Simulation summary

1. 1T-PtTe₂(0001)/hexagonal WS₂(0001) interface: r2SCAN+rVV10 (remark: this method failed a lab check: work of separation) work of separation 0.290 J m-2
2. NaCl-type ThSe(100)/trigonal HfS₂(0001) interface: r2SCAN+rVV10 (remark: this method failed a lab check: work of separation) work of separation 1.00 J m-2
3. t-HfO₂(100)/tetragonal InGaSb₂(112) [zincblende (110)] interface: r2SCAN+rVV10 work of separation 0.971 J m-2, minimum distance across the interface d_min 1.82 Å, dipole potential step across the interface -1.37 eV
4. Co₅Fe₄ [I4/mmm, #139]: r²SCAN modulus of rigidity (G) 111 GPa, Young's modulus 281 GPa
5. P-6m2 MoP(10-10) on Pnma Sb2Se3(100): r2SCAN+rVV10 minimum distance across the interface d_min 2.33 Å, dipole potential step across the interface 0.972 eV
6. face-centered cubic Pd(111)/orthorhombic Sr₂SnS₄(010) interface: r2SCAN+rVV10 (remark: this method failed a lab check: work of separation) work of separation 1.39 J m-2
7. BaHfₓTi₁₋ₓO₃ (x = 0.25)–SrₓPb₁₋ₓHfO₃ (x = 0.5) heterointerface on KTa₀.₇₅Nb₀.₂₅O₃(001): a dielectric-dependent hybrid + SOC (remark: this method failed a lab check: barrier for electrons) conduction band offset Ec(second layer) − Ec(first layer) 1.07 eV
8. cubic ZnS(100)/cubic MgSe(100) interface: r2SCAN+rVV10 work of separation 0.924 J m-2, minimum distance across the interface d_min 2.64 Å, dipole potential step across the interface 0.688 eV
9. trigonal Ge₂Sb₂Te₅(0001)/cubic ZrO₂(111) heterojunction: r2SCAN+rVV10 with HSE06 band edges valence band offset Ev(film) − Ev(substrate) 3.23 eV, conduction band offset Ec(film) − Ec(substrate) -1.43 eV
10. tetragonal PdS(101)/cubic K₂Pt(110) heterojunction: r2SCAN+rVV10 with HSE06 band edges valence band offset Ev(film) − Ev(substrate) 0.119 eV, conduction band offset Ec(film) − Ec(substrate) -0.824 eV
11. cubic Sr₃SnO(100)/face-centered cubic Pb(100) interface: r2SCAN+rVV10 work of separation 1.37 J m-2, minimum distance across the interface d_min 3.09 Å, work function difference (film minus the substrate) -0.830 eV
12. Pmmn CuTe(001) on P21/c HfO2(111): r2SCAN+rVV10 with HSE06 band edges (remark: this method failed a lab check: a barrier's change between two metals on one substrate) Schottky barrier Φn 2.63 eV, Schottky barrier Φp 3.03 eV
13. AuGe₂La₂Zn [Pmm2, #25]: r²SCAN formation energy -0.9 eV per atom
14. monoclinic TiO(201̄)/hexagonal LaGa₂(101̄2) interface: r2SCAN+rVV10 work of separation 1.62 J m-2, minimum distance across the interface d_min 2.60 Å, work function difference (film minus the substrate) -1.20 eV
15. Pnnm CuSe2(001) on Fm-3m ZrO2(111), fit 3: r2SCAN+rVV10 (remark: this method failed a lab check: work of separation) work of separation 0.628 J m-2
16. stannite-type Ag₂ZnSnS₄(103)/tetragonal AgAlS₂(103) heterojunction: r2SCAN+rVV10 with HSE06 band edges valence band offset Ev(film) − Ev(substrate) 0.531 eV, conduction band offset Ec(film) − Ec(substrate) -1.34 eV
17. hexagonal MoS₂(0001)/orthorhombic MgGeN₂(010) interface: r2SCAN+rVV10 work of separation 0.367 J m-2, minimum distance across the interface d_min 3.11 Å, dipole potential step across the interface 0.0881 eV
18. cubic MgAu(100)/tetragonal Y₂Ge₂O₇(001) interface, lattice match 2: r2SCAN+rVV10 minimum distance across the interface d_min 1.94 Å
19. bct In(110)/monoclinic Y₂Si₂O₇(110) interface: r2SCAN+rVV10 minimum distance across the interface d_min 2.36 Å, dipole potential step across the interface 0.443 eV
20. V(110) on Ti-ended Ti3AlC2(0001) (312 MAX structure): r2SCAN+rVV10 equilibrium interface separation deq 2.42 Å
21. cubic RuSi(100)/orthorhombic SrCaGe(100) interface: r2SCAN+rVV10 work of separation 1.75 J m-2, minimum distance across the interface d_min 2.55 Å, dipole potential step across the interface 2.50 eV
22. cubic Mo₃Ge(100) on top of cubic PbS(100): r2SCAN+rVV10 with HSE06 band edges (remark: this method failed a lab check: a barrier's change between two metals on one substrate) Schottky barrier Φp 0.470 eV
23. hexagonal Co(101̄0)/orthorhombic SrCaSi(001) interface: r2SCAN+rVV10 minimum distance across the interface d_min 2.38 Å, dipole potential step across the interface 2.55 eV
24. BeAl₂O₄(100) (olivine structure)/Cr(110) interface: r2SCAN+rVV10 (remark: this method failed a lab check: a work of adhesion's change between two substrates) work of separation 1.85 J m-2, work of adhesion (limited to the metal's work of cohesion) 1.85 J m-2, equilibrium contact angle 114 deg
25. MoTe₂/MoSeS heterobilayer: HSE06 with r2SCAN's spin-orbit shift calculated bandgap of the bottom layer 1.94 eV, calculated bandgap of the top layer 1.37 eV
26. I4/mmm WSi2(001) on C2/m In2Si2O7(010): r2SCAN+rVV10 with HSE06 band edges (remark: this method failed a lab check: a barrier's change between two metals on one substrate) Schottky barrier Φn 0.352 eV, Schottky barrier Φp 4.43 eV
27. orthorhombic SrZnO₂(001)/λ-LaBO₃(011) interface: r2SCAN+rVV10 work of separation 1.21 J m-2, minimum distance across the interface d_min 2.26 Å, dipole potential step across the interface 1.94 eV
28. P63/mmc Os(10-10) on P63/mmc VP(10-10): r2SCAN+rVV10 work of separation 4.49 J m-2, minimum distance across the interface d_min 2.30 Å, work function difference (film minus the substrate) 0.274 eV
29. orthorhombic Ru₅Si₃(010)/rhombohedral LaAlO₃(011̄2) interface: r2SCAN+rVV10 minimum distance across the interface d_min 2.00 Å
30. hexagonal NbSe₂(0001) on top of cubic BaF₂(110): r2SCAN+rVV10 with HSE06 band edges (remark: this method failed a lab check: a barrier's change between two metals on one substrate) Schottky barrier Φn 6.11 eV, Schottky barrier Φp 2.72 eV
31. I-42d CdGeAs2(100) on Fdd2 Sr3As4(110): r2SCAN+rVV10 with HSE06 band edges valence band offset Ev(film) − Ev(substrate) 0.227 eV, conduction band offset Ec(film) − Ec(substrate) -0.450 eV
32. monoclinic TaAs₂(100)/trigonal Si₃N₄(101̄0) interface: r2SCAN+rVV10 (remark: this method failed a lab check: work of separation) work of separation 2.01 J m-2